Simulation summary

compound; symmetry; method; result
rhombohedral Ni2ScRuO6; R3; r2SCAN+U; spin-spiral energy gain over the lowest collinear state 0.2 meV per magnetic atom
monoclinic NaLi3Fe4Mo4O20; Cm; r2SCAN+U; "spin-spiral energy gain over the lowest collinear state 10.6 meV per magnetic atom; spin-spiral rotation angle per unit length 309 ° per nm; spin-spiral wavelength λ 12 Å; deviation from collinearity of the nearest mutually rotated spins in the spin spiral 83 deg"
FeVO3; R3c; r2SCAN+U; "spin-spiral energy gain over the lowest collinear state 0.0 meV per magnetic atom; spin-spiral rotation angle per unit length 0 ° per nm; deviation from collinearity of the nearest mutually rotated spins in the spin spiral 0.00 deg"
tetragonal copper(II) chromite; I41/amd; r2SCAN+U; "spin-spiral energy gain over the lowest collinear state 0.0 meV per magnetic atom; spin-spiral rotation angle per unit length 0 ° per nm; deviation from collinearity of the nearest mutually rotated spins in the spin spiral 0.00 deg"
trigonal ZnNiFeScO5; P3m1; r2SCAN+U; "spin-spiral energy gain over the lowest collinear state 8.0 meV per magnetic atom; spin-spiral rotation angle per unit length 761 ° per nm; spin-spiral wavelength λ 5 Å; deviation from collinearity of the nearest mutually rotated spins in the spin spiral 60 deg"
distorted inverse spinel lithium copper vanadate; -; r2SCAN; spin-spiral energy gain over the lowest collinear state 0.5 meV per magnetic atom
La3Co2TlSn6; Cmmm; r2SCAN; "spin-spiral energy gain over the lowest collinear state 0.0 meV per magnetic atom; deviation from collinearity of the nearest mutually rotated spins in the spin spiral 0.00 deg; spin-spiral rotation angle per unit length 0 ° per nm"
hexagonal Nb2Mn3Ge; P63/mmc; r2SCAN; "spin-spiral energy gain over the lowest collinear state 0.0 meV per magnetic atom; spin-spiral rotation angle per unit length 0 ° per nm; deviation from collinearity of the nearest mutually rotated spins in the spin spiral 0.00 deg"